First-principles data

ωB97M-V//r2SCAN+rVV10 with a CCSD(T) cluster correction gives the etch step (*Si)2SiCl2 + HCl(g) → (*Si)SiCl3 + *SiH (HCl breaking the Si-Si back bond; once the site has reacted with 1 HCl) on Si(100)-(2×1), with one Cl on each dimer atom (1.18 nm² cell) (remark: not checked against measurements; includes the strain of a crowded layer) an adsorption energy E_ads prior to reaction, with negative values for exothermic adsorption of -0.18 eV and a reaction energy from the separated reactants to the product of -0.69 eV.

rev-vdW-DF2//r2SCAN+rVV10 predicts that the ligand transfer F* + SiCl4 → Cl* + SiFCl3, which hands Cl to a top Si atom (originally bonded to 3 O and 1 F) on (101) surface of α-cristobalite SiO2 with 4.9 F/nm² (surface area of 1.63 nm² per cell) (remark: not checked against measurements) has an adsorption energy E_ads prior to reaction, with negative values for exothermic adsorption of -0.30 eV, an energy change of reaction, separated reactants to products after desorption of 0.00 eV, an energy of the adsorbed products relative to the separated reactants, before desorption of -0.32 eV and an energy change on desorption of the gaseous product of 0.32 eV.